CuAu-type NbIr was studied in DFT-PBEsol, where its near-Fermi-level density of states (DOS, window half-width ≈ 0.2 eV) equals 0.792 states/eV per atom, its mean Fermi speed equals 6.356 10⁵ m/s, its G$_{VRH}$ equals 116.7 GPa, its E$_{Hill}$ equals 307.7 GPa, its elastic stiffness constant C$_{11}$ equals 469.4 GPa and its elastic stiffness constant C$_{12}$ equals 145.4 GPa. When NbIr (P4/mmm) is measured, the Young's modulus is 268 GPa (L1_0).